With LAK on r²SCAN geometries, we obtain for an O atom (bonded to 1 In and 2 Ga; 2.80 Å from the defect) at an O vacancy (charge +2; the missing O was bonded to 2 In and 1 Ga; nearest metals Ga at 2.1 Å, In at 2.5 Å, In at 2.5 Å, Ga at 2.6 Å and Ga at 3.3 Å) in am-InGaZnO₄ (remark: such values missed their lab check; a learned potential made the glass) a C_Q (e²qQ/h) of ¹⁷O of 5.11 MHz.